Calculated properties

Bi2Sb2S3TeSe2 (Pm) by rev-vdW-DF2 → energy of mixing from Bi2Sb2S3Te3 and Bi2Sb2S3Se3 in the R3m structure 3.357 meV/atom